Computed values

Cs2WO4 in Pnma by r2SCAN -> ρ 5.19 g cm⁻³, energy above the convex hull of competing phases -139 meV per atom, E_coh per atom 5.33 eV per atom
CuPt2O6 in Pnnm by r2SCAN -> ρ 9.76 g cm⁻³, energy above the convex hull of competing phases 21 meV per atom, E_coh per atom 4.16 eV per atom, electronic DOS g(EF) 0.28 per eV per atom
Hf3In2N2 in C2/m by r2SCAN -> ρ 11.50 g cm⁻³, E_coh per atom 5.89 eV per atom, electronic DOS g(EF) 0.474 per eV per atom
Hf12O23 in P1 by SCAN -> ρ 8.39 g cm⁻³
Fe2Co in P-3m1 by r2SCAN -> ρ 8.23 g cm⁻³, energy above the convex hull of competing phases -1 meV per atom, E_coh per atom 4.85 eV per atom, electronic DOS g(EF) 0.27 per eV per atom
Y5Pt2In4 in Pbam by r2SCAN -> ρ 8.00 g cm⁻³, energy above the convex hull of competing phases -5 meV per atom, E_coh per atom 4.72 eV per atom, electronic DOS g(EF) 0.54 per eV per atom
V2Pd in Fmmm by r2SCAN -> ρ 8.38 g cm⁻³, energy above the convex hull of competing phases 42 meV per atom, E_coh per atom 4.62 eV per atom, electronic DOS g(EF) 0.97 per eV per atom
K2ZnZrSe4 in Pmn21 by r²SCAN+rVV10 -> ρ 4.28 g cm⁻³, E_coh per atom 3.91 eV per atom
Sr4HfTi3O12 in I41/a by HSE06 -> ρ 5.85 g cm⁻³, energy above the convex hull of competing phases 12 meV per atom
gadolinium(II) oxide (GdO) in P3m1 by r²SCAN+rVV10 -> ρ 8.21 g cm⁻³, energy above the convex hull of competing phases 67 meV per atom, E_coh per atom 6.65 eV per atom, electronic DOS g(EF) 0.13 per eV per atom
PaO(BO3) in C2/m by r²SCAN+rVV10 -> ρ 5.88 g cm⁻³, E_coh per atom 7.27 eV per atom
MoTeO6 in R-3 by r2SCAN -> ρ 5.50 g cm⁻³, energy above the convex hull of competing phases 56 meV per atom, E_coh per atom 4.56 eV per atom